Calculated properties

r2SCAN with a full core hole predicts that an O atom (of a hydroxyl; neighbours Zn at 2.05 Å (which has 4 O), Ga at 2.06 Å (5 O), In at 2.59 Å (6 O); H at 0.976 Å; 0.98 Å from the defect) at interstitial H (charge +1; as a hydroxyl; nearest metals Ga at 2.4 Å, Zn at 2.5 Å, Zn at 2.6 Å, In at 2.9 Å and Zn at 2.9 Å) in amorphous InGaZnO4 (cooled at 270 K/ps) (1 eV broadening, energy scale calibrated to ZnO's measured peak) (remark: such values missed their lab check; a learned potential made the glass; includes a lasting rearrangement of the glass) has an onset of the O K-edge absorption (where the cross-section reaches 0.25 Mb) of 533.68 eV, a centroid of the O K-edge absorption (over 528 to 548 eV) of 539.08 eV, a peak energy of the O K-edge absorption (1st of 2 peaks) of 536.2 eV and a peak energy of the O K-edge absorption (2nd of 2 peaks) of 542.6 eV.